DFT results

MoW$_2$Nb$_2$Ta (Cmmm)
functional: r2SCAN
density of states within about 0.2 eV of the Fermi level: 0.693 states/eV per atom
Drude plasma energy (mean over directions): 7.466 eV
resistivity times mean free path, ρλ (mean over directions): 7.063 10⁻¹⁶ Ω m²

CoIrNb (P6$_3$/mmc), +1.2% uniaxial strain along [11-20]
functional: HSE06
density of states within about 0.2 eV of the Fermi level: 0.516 states/eV per atom
energy relative to the unstrained cell: 2.253 meV/atom
uniaxial stress, positive in tension: 4.301 GPa

GaNb$_2$AlSb$_2$ (P$\bar{4}$m2)
functional: mBEEF
density of states within about 0.2 eV of the Fermi level: 0.485 states/eV per atom

Mo$_5$V$_2$Ta (I4/mmm)
functional: PBEsol
density of states within about 0.2 eV of the Fermi level: 0.533 states/eV per atom

GaRuTi (P$\bar{6}$2m)
functional: r2SCAN
density of states within about 0.2 eV of the Fermi level: 0.304 states/eV per atom

Al$_3$IrTi$_2$ (R$\bar{3}$m)
functional: HSE06
density of states within about 0.2 eV of the Fermi level: 0.424 states/eV per atom
shear modulus (Hill average): 108.9 GPa
Young's modulus (Hill average): 267.0 GPa
elastic constant C11: 281.9 GPa
elastic constant C12: 85.68 GPa
elastic constant C13: 97.00 GPa

Ru$_3$CoY$_2$P$_4$ (C222)
functional: r²SCAN+SOC
density of states within about 0.2 eV of the Fermi level: 0.460 states/eV per atom

TiSc$_2$S$_4$ (Cmmm)
functional: PBEsol+SOC
density of states within about 0.2 eV of the Fermi level: 0.613 states/eV per atom

HfW2S6 (P-31m)
functional: r²SCAN+D3(BJ)
density of states within about 0.2 eV of the Fermi level: 0.451 states/eV per atom

Al$_4$RuNbTi$_2$ (Pmmm)
functional: PBEsol+SOC
density of states within about 0.2 eV of the Fermi level: 0.711 states/eV per atom

Zn$_4$NbTi (F$\bar{4}$3m)
functional: r²SCAN-L
density of states within about 0.2 eV of the Fermi level: 1.087 states/eV per atom

Pt$_8$Re (I4/mmm)
functional: rev-vdW-DF2
density of states within about 0.2 eV of the Fermi level: 1.294 states/eV per atom